When lone Sc atom on a substrate-free pristine 1T-TiS<sub>2</sub> single layer is calculated with r2SCAN+rVV10 (remark: not checked against measurements), the barrier to cross the sheet from its landing position is 2.77 eV.
We ran r2SCAN with HSE06 band edges on an Y<sub>Al</sub> center in alpha-aluminium trifluoride in R-3c (each chemical potential set to the energy per atom of the pure element) (remark: not converged with the cell's size; not checked against measurements) and found that its formation energy with the Fermi level at midgap is -0.90 eV and its energetically most favorable charge state, Fermi level halfway between VBM and CBM is 0.00 e.
When the gas-phase dissociation ZrCl3(NEtMe) → ZrCl3 + NEtMe is calculated with PBE0-D3(BJ)//ωB97X-D3(BJ) (remark: not checked against measurements), the bond strength (BDE, 0 K) is 3.78 eV.
We ran optB88-vdW//r2SCAN+rVV10 on the reaction C2F3O2* + H* → CHF3 + CO2* at a full inhibitor layer of CF3COOH (bound by CF3COOH + NH2* → C2O2F3* + NH3; 3.4 per nm²) on amorphous Si<sub>3</sub>N<sub>4</sub> with surface densities of 4.3 NH<sub>2</sub> and 4.3 NH per nm² (in-plane cell area 1.16 nm²) (remark: r2SCAN+rVV10 missed its lab check on layers' densities and losses; its edge-sharing tetrahedra may be unusually reactive; one patch of a glass that a learned potential made; the slab has a lower form) and found that its ΔE‡ is 2.75 eV, its reaction energy with products adsorbed is -0.38 eV, its ΔE<sub>rxn</sub> (separated products) is 0.15 eV and its desorption energy of the gaseous by-product is 0.54 eV.
When H_O in low-density a-InGaZnO<sub>4</sub> (5.24 g/cm³) (mean over 3 sites with 1 In + 1 Ga + 1 Zn around the site) is calculated with HSE06 (remark: a learned potential made the glass; not checked against measurements), the smallest activation energy for an elementary H jump between metal cations, charge state +1 is 0.93 eV.
We ran r2SCAN on r2SCAN+rVV10 geometries on an N atom (in C6H18N3Ti; bonded to 2 C and Ti, and to Mo of the surface) of the adsorbed product of the step Ti(NMe2)4 → Ti(NMe2)3* + NMe2* on Mo(110)-(2×1) with 0.5 ML of O in threefold hollow sites (at a coverage of 0.89/nm²) (remark: the product may have lower forms) and found that its Bader atomic charge q(N) in the electronic ground state is -1.24 e, its Bader charge on core-ionised N, counting the hole's positive charge is -1.20 e and its adsorbate Bader electron gain in the core-hole state (overstates charge transfer) is 0.58.
When gaseous Ge(NMe2) (name: (dimethylamido)germanium) is calculated with ωB97M-V without VV10//ωB97X-D3(BJ) (remark: not checked against measurements), the isotropic static electronic polarizability is 11.3 Å3.
When an isolated pair of neutral Li and Si atoms (lowest electronic state found, head-on collision, by centre-of-mass energy) is calculated with scalar-relativistic Hartree-Fock (remark: not checked against measurements), the internuclear separation at closest approach for E = 1000 eV is 0.2052 Å and the internuclear separation at closest approach for E = 3000 eV is 0.1073 Å.
When interstitial H in alpha-quartz SiO2 in P3221 (charge 0, spin 1/2, about C2 symmetry, nucleus: O with 2 Si at 1.61 Å, 2.31 Å from the atom with the most spin, mean of 2 alike) is calculated with HSE06 (remark: this charge is never the stable one), the local p-channel spin population (PAW-sphere projection) is 0.019 electrons.
When the reaction O-H* + O-AlEt2* → (O)2AlEt* + C2H6 (later ligand exchange; following O-H* + AlEt3 → O-AlEt2* + C2H6; the grafted Al is bonded to one O and one OH of the surface) on hydroxylated α-Al<sub>2</sub>O<sub>3</sub>(0001) with 15.3 bridging OH/nm² (in-plane supercell area 1.37 nm²) is calculated with rev-vdW-DF2//r2SCAN+rVV10 (remark: not checked against measurements), the reaction energy ΔE<sub>r</sub> to the isolated products is -1.07 eV, the E<sub>rxn</sub>, adsorbed final state, no desorption is -1.31 eV and the desorption energy of the gaseous product is 0.24 eV.
We ran r2SCAN on a Zn atom (bonded to 4 O; to 5 O without the defect; 2.49 Å from the defect) at an O vacancy (charge +2; the missing O was bonded to 2 In and 2 Zn; nearest metals In at 2.2 Å, Zn at 2.5 Å, Zn at 2.5 Å, In at 2.7 Å and In at 3.2 Å) in amorphous oxide of In and Zn in the atomic ratio 1:3 (remark: such values missed their lab check; a learned potential made the glass) and found that its ⁶⁷Zn NMR quadrupolar coupling parameter C_Q is 57.1 MHz and its EFG tensor asymmetry is 0.03.
We ran ωB97X-D3(BJ) on gaseous HfF3Cl (name: chlorotrifluorohafnium) and found that its E<sub>ZPE</sub> is 0.194 eV, its lowest harmonic vibrational frequency is 126 1/cm and its maximum harmonic wavenumber ν̃_max is 674 1/cm.
We ran B2GP-PLYP-D3(BJ)//ωB97X-D3(BJ) on gaseous VO2 (name: vanadium dioxide) (remark: not checked against measurements) and found that its adiabatic electron affinity is 1.76 eV.
We ran rev-vdW-DF2//r2SCAN+rVV10 on the reaction Hf(hfac)* + 3 F* → Hf vacancy + HfF3(hfac)(g) at a top Hf atom (originally bonded to 6 F) on HfF4(100) (1.52 nm² cell) (remark: not checked against measurements) and found that its etch product desorption energy is 3.16 eV.
We ran HSE06 on SrIn3 in P63/mmc (r2SCAN structure) and found that its mean Fermi velocity v<sub>F</sub> is 8.20 ×10⁵ m/s.
When H sitting interstitially at the (211) twin boundary in MoSi<sub>2</sub> (C11b structure) (one segregated atom for every 0.85 nm² of boundary) is calculated with r2SCAN (remark: not checked against measurements), the solute-induced change in the work of separation per solute atom in the Rice-Wang model, lowest-energy site on either fracture surface (negative = embrittling) is -1.09 eV, the work of separation with solute minus that without, per area (solute at the most stable site of either fracture surface) is -0.20 J m-2 and the energy to transfer the solute from an interstitial site in bulk MoSi<sub>2</sub> to its most stable site on either fracture surface is -1.80 eV.